First-principles data

At the BEEF-vdW level, orthorhombic W$_{2}$Mo$_{2}$Ru$_{10}$AgIr in Imm2, no. 44 (remark: doubtful: it includes the strain energy of another functional's geometry) shows an energy of mixing from WMoRu5Ag and WMoRu5Ir in the Amm2 structure of -10.32 meV/atom.